Calculated properties

Si (Fd3̄m, #227), substitutional Ge on the Si site at a perfect screw dislocation, Burgers vector 1/2⟨110⟩, line along ⟨110⟩, core structure: glide set, reconstructed with a double period, one defect per 15.4 Å of line / HSE06 on r2SCAN geometries (remark: the same calculation in r2SCAN missed its lab check) / defect–dislocation binding energy for q = 0, positive for attraction: 0.06 eV
SiC (F4̄3m, #216), C interstitial at the Si-core 90° Shockley partial dislocation, Burgers vector 1/6⟨112⟩, line along ⟨110⟩, glide plane (111), core structure: glide set, with the double-period reconstruction, one defect per 12.3 Å of line / HSE06 on r2SCAN geometries (remark: the same calculation in r2SCAN missed its lab check in Si) / defect–dislocation binding energy for q = +1, positive for attraction: 3.87 eV / defect–dislocation binding energy for q = +2, positive for attraction: 3.73 eV / defect–dislocation binding energy for q = 0, positive for attraction: 4.14 eV
InP (F4̄3m, #216), tellurium on the phosphorus sublattice at the P-core 90° Shockley partial dislocation, Burgers vector 1/6⟨112⟩, line along ⟨110⟩, glide plane (111), core structure: glide set, with the double-period reconstruction, one defect per 16.7 Å of line / dielectric-dependent r2SCAN hybrid on r2SCAN geometries (remark: the same calculation in r2SCAN missed its lab check in Si; only the best place tried, as it's hardly bound or is repelled; includes the potential of a charged line, which depends on the cell) / defect–dislocation binding energy for q = +1, positive for attraction: -0.01 eV
GaAs (F-43m), interstitial Ni at the Ga core of the 90° Shockley partial, Burgers vector 1/6⟨112⟩, line along ⟨110⟩, glide plane (111), core structure: glide set, with the double-period reconstruction, one defect per 16.0 Å of line / HSE06 on r2SCAN geometries (remark: the same calculation in r2SCAN missed its lab check in Si; includes the potential of a charged line, which depends on the cell) / Eb to the dislocation (Eb > 0 attractive), EF at midgap, q_core = +1, q_bulk = 0: 1.11 eV / defect–dislocation binding energy for q = +1, positive for attraction: 1.19 eV